First-principles data

SrPtAs (space group P63/mmc), (11-20) surface, 10.7 Å film; LDA; near-Fermi-level density of states (DOS, window half-width ≈ 0.4 eV) 0.610 states/eV per atom
TiMoN2 (space group P-6m2), S substituting for N, 1 in 18; GGA-PBEsol; near-Fermi-level density of states (DOS, window half-width ≈ 0.4 eV) 0.540 states/eV per atom
RuNiAgAl2 (space group I4mm); AM05; near-Fermi-level density of states (DOS, window half-width ≈ 0.4 eV) 0.523 states/eV per atom
dinickel boride (space group I4/mcm), substitutional Zn impurity at the Ni site (ZnNi), 1-in-16 replacement; vdW-DF2; near-Fermi-level density of states (DOS, window half-width ≈ 0.4 eV) 0.529 states/eV per atom
beta-elemental tin (100) surface, thickness t = 14.8 Å; GGA-PBE; near-Fermi-level density of states (DOS, window half-width ≈ 0.4 eV) 0.606 states/eV per atom
YHfC4 (space group Pmmm), Ca substituting for Y, 25% Ca; GGA-PBE; near-Fermi-level density of states (DOS, window half-width ≈ 0.4 eV) 0.211 states/eV per atom
pyrite-type PdS2 (space group Pa-3); GGA-PBEsol (remark: doubtful: the average over energy may be far from the value at the Fermi level itself, and can even change the other way); near-Fermi-level density of states (DOS, window half-width ≈ 0.4 eV) 0.558 states/eV per atom
BaIr2P2 (space group I4/mmm), neutral vacant P site (VP), 25-atom simulation cell; GGA-PBEsol; near-Fermi-level density of states (DOS, window half-width ≈ 0.4 eV) 0.443 states/eV per atom